scalar-relativistic MP2 run on neutral La atom interacting with a neutral Re atom in vacuum, lowest electronic state found, spin-unrestricted (remark: unlike r2SCAN's) finished: N↑ − N↓ at 0.8 Å separation = 2, N↑ − N↓ at 1.8 Å separation = 0.00, N↑ − N↓ at 2 Å separation = 0.00